Calculated properties

When YAl2C2 (space group P-3m1) is calculated with DFT-r2SCAN, the elastic shear modulus is 129 GPa and the Young modulus is 305 GPa.

We ran r2SCAN+rVV10 on rhombohedral Hf2Te3 (space group R-3) and found that its elastic shear modulus is 40 GPa and its Young modulus is 99 GPa.

We ran r2SCAN+U on triclinic FeVO4 (iron(III) vanadate) (space group P-1) and found that its elastic shear modulus is 69 GPa and its Young modulus is 180 GPa.

When Mg11HgAs8 (space group Cc) is calculated with r2SCAN+rVV10, the elastic shear modulus is 29 GPa and the Young modulus is 73 GPa.

We ran DFT-PBEsol on Li4W3O8 (space group R3m) and found that its elastic shear modulus is 82 GPa and its Young modulus is 205 GPa.

When Ac2CrO6 (space group C2/c) is calculated with r2SCAN+U, the elastic shear modulus is 35 GPa and the Young modulus is 95 GPa.

We ran DFT-r2SCAN on half-Heusler AsMnNi and found that its elastic shear modulus is 50 GPa and its Young modulus is 132 GPa.

We ran r2SCAN+rVV10 on orthorhombic CdPbS4Si (space group Pnma) and found that its elastic shear modulus is 14 GPa and its Young modulus is 37 GPa.

We ran DFT-r2SCAN on BeZr6Cl12 (space group R-3) and found that its elastic shear modulus is 16 GPa and its Young modulus is 39 GPa.

We ran r2SCAN+rVV10 on orthorhombic Ge11N6Sr14 (space group Pmmn) and found that its elastic shear modulus is 34 GPa and its Young modulus is 84 GPa.

We ran DFT-r2SCAN on monoclinic Na4O3Zn (space group Cc) and found that its elastic shear modulus is 21 GPa and its Young modulus is 55 GPa.

When orthorhombic BeCo3Si4 (space group Immm) is calculated with DFT-r2SCAN, the elastic shear modulus is 88 GPa and the Young modulus is 230 GPa.

When Mg3HgTe4 (space group I-42m) is calculated with r2SCAN+rVV10, the elastic shear modulus is 13 GPa and the Young modulus is 35 GPa.

When tetragonal CdIn2P4Si (space group I-42m) is calculated with DFT-r2SCAN, the elastic shear modulus is 38 GPa and the Young modulus is 97 GPa.

We ran r2SCAN+rVV10 on rhombohedral AlBNP (space group R3m) and found that its elastic shear modulus is 128 GPa and its Young modulus is 310 GPa.

When natrotantite (Na2O11Ta4) is calculated with r2SCAN+U, the elastic shear modulus is 58.1 GPa and the Young modulus is 156 GPa.